DFT results

Cu substituting for Ag (site 1 of 2) in Ag6InSb in P-6m2 (1 in 18) was studied in DFT-r2SCAN (remark: doubtful), where its substitution energy equals 0.34 eV. Within DFT-r2SCAN, the (110) surface of tetragonal TaNbWMo in P4mm, tetragonal (4.5 Å thick film) is found to have a mean distance to the nearest neighbour of 2.649 Å, a distance between the film's outermost nuclei of 2.195 Å and a shortest distance between two atoms of 2.640 Å. Within DFT-r2SCAN, monoclinic Ru5NiPt2 in C2/m, monoclinic is found to have a mean distance from Pt to its 12 nearest neighbours of 2.684 Å and a mean distance from Ni to its 12 nearest neighbours of 2.684 Å. tetragonal La4YSe5 in I4/mmm, tetragonal was studied in DFT-r2SCAN, where its density of states within about 0.4 eV of the Fermi level equals 0.568 states/eV per atom. Within DFT-HSE06, a tin-for-phosphorus substitution in tetragonal Ga3AlP4 in I-42m, tetragonal (substituted fraction x = 1/16) is found to have a calculated widest gap near the Fermi level of 1.097 eV and a calculated gap between filled and empty levels of 0.000 eV. Within DFT-r2SCAN, the (11-20) surface of rhombohedral GaAl4P2As3 in R3m, rhombohedral (7.9 Å thick film) is found to have an electron affinity of 4.15 eV. The (110) surface of CdSiP2 in I-42d (10.0 Å film) was studied in r2SCAN+D4, where its calculated smallest direct gap equals 1.291 eV. Measurements on bulk CdSiP2 (I-42d) find a smallest direct gap of 2.65 eV (298 K). Within DFT-PBEsol, the (110) surface of cubic NbMnCoGa in F-43m, cubic (4.2 Å thick film) is found to have a density of states within about 0.2 eV of the Fermi level of 1.090 states/eV per atom, a spin polarisation near the Fermi level of -45.94 % and a largest spin moment on one atom of 2.046 μB. A neutral chromium monovacancy in orthorhombic Ca3CrN3 in Cmcm, orthorhombic (28-site supercell) was studied in DFT-r2SCAN, where its mean outward shift of the defect site's first shell of neighbours equals 0.362 Å and its largest shift of a host atom equals 0.376 Å. Within DFT-r2SCAN, Ag23AuSn8 in P4/mmm (remark: doubtful) is found to have a density of states within about 0.4 eV of the Fermi level of 0.275 states/eV per atom. Within DFT-HSE06, tetragonal TiNbAl2 in I-4m2, tetragonal is found to have a density of states within about 0.4 eV of the Fermi level of 0.476 states/eV per atom. orthorhombic HfSnZnN in Cmcm, orthorhombic was studied in optB86b-vdW (remark: doubtful: it includes the strain energy of another functional's geometry), where its formation energy equals -0.37 eV/atom. An indium-for-vanadium substitution in B2 VRu (substituted fraction x = 1/16) was studied in r2SCAN+SOC, where its density of states within about 0.4 eV of the Fermi level equals 1.341 states/eV per atom. Within r2SCAN+rVV10, a neutral Ga vacancy (next to 4 Au and 6 Cu) in Au3Cu7Ga4 in P-1 (28-atom cell) is found to have a density of states within about 0.4 eV of the Fermi level of 0.300 states/eV per atom. The (100) surface of In2Al3P2As3 in C2 (4.5 Å film) was studied in vdW-DF (remark: doubtful: it includes the strain energy of another functional's geometry), where its surface energy equals 1.02 J/m2. Pb substituting for Ge in V5BGe3 in P63/mcm (16.7% Pb) was studied in DFT-r2SCAN, where its lattice constant a equals 7.436 Å, its lattice constant c equals 4.962 Å, its mean distance from the doped site to its 13 nearest neighbours equals 2.830 Å and its change in volume per atom equals 4.450 %. A neutral silver monovacancy in tetragonal AgGaTe2 in P-4m2, tetragonal (32-site supercell, all Δμ = 0 relative to the elemental phases) was studied in DFT (LDA), where its formation energy equals -0.04 eV. Within DFT-r2SCAN, Pt substituting for Fe in FeMnAl2 in P4/mmm (1 in 8) (remark: doubtful: the cells may be in different spin or electronic states, so their differences needn't come from the stated change) is found to have a density of states within about 0.4 eV of the Fermi level of 0.547 states/eV per atom, a spin polarisation near the Fermi level of -36.25 %, a net spin moment of the cell of 23.39 μB and a largest spin moment on one atom of 3.329 μB. Within r2SCAN+rVV10, an indium-for-zinc substitution (site 3 of 4) in trigonal Cd4Zn4S7Se in P3m1, trigonal (substituted fraction x = 1/12) (remark: doubtful: it includes the strain energy of another functional's geometry) is found to have a substitution energy of 1.36 eV. trigonal CoNi2Ga6 in P-3m1, trigonal was studied in DFT (LDA) (remark: doubtful: it includes the strain energy of another functional's geometry), where its formation energy equals -0.27 eV/atom. A slab model of the (110) surface of WMoPt4 (ca. 8 Å thick, outermost molybdenum exchanged for iron) was studied in DFT-HSE06, where its work function equals 5.01 eV. rhombohedral LaAg8Te6 in R-3, rhombohedral was studied in DFT-PBEsol, where its formation energy equals -0.27 eV/atom. Within N12, a neutral gallium antisite on the aluminum site in orthorhombic Sc2Ga5Al in Pbam, orthorhombic (32-site supercell, all Δμ = 0 relative to the elemental phases) (remark: doubtful: it includes the strain energy of another functional's geometry) is found to have a formation energy of -0.18 eV. Within BEEF-vdW, a neutral nitrogen interstitial in tetragonal Mg4Ga2N in I41/amd, tetragonal (28-site supercell) is found to have a density of states within about 0.4 eV of the Fermi level of 0.200 states/eV per atom. The (100) surface of tetragonal YRhBi2 in P4/nmm, tetragonal (4.5 Å thick film) was studied in DFT-PBEsol, where its surface energy equals 0.71 J/m2. A gallium-for-silicon substitution (5-fold site) in orthorhombic La2Pt4SnSi3 in C222, orthorhombic (substituted fraction x = 1/9) was studied in DFT-PBEsol, where its substitution energy equals 0.33 eV. Within vdW-DF-cx, the (110) surface of monoclinic Pt4Ag in C2/m, monoclinic (7.8 Å thick film) is found to have a calculated band gap of 0.00 eV. monoclinic Mg2Cd4S5Te in Cm, monoclinic was studied in PET-OMAD-S (machine-learned potential), where its bulk modulus equals 54 GPa. Within r2SCAN+D3(BJ), a freestanding sheet of monoclinic TeO3 in C2/m, monoclinic (2 ML) is found to have a hole mass (harmonic mean over directions) of 5.273 m_e. Within DFT-r2SCAN, PtPdAgAl in P4mm is found to have a density of states within about 0.4 eV of the Fermi level of 0.256 states/eV per atom. Within GLLB-SC, monoclinic Ca3Y3P3TeS2 in Cm, monoclinic (remark: doubtful) is found to have a mean electron effective mass of 0.35 m_e. The (100) surface of orthorhombic Au3Ag2In in Pmmn, orthorhombic (4.8 Å thick film) was studied in DFT-r2SCAN, where its mean distance to the nearest neighbour equals 2.867 Å, its distance between the film's outermost nuclei equals 2.769 Å and its shortest distance between two atoms equals 2.849 Å.